1. Sc2Sn (Pnma): DFT-PBE total magnetic moment per atom 0.00 μB per atom
2. Ir2BeSi (iridium beryllium silicide) (Fm-3m, #225): DFT (LDA) V/N 11.6 Å^3/atom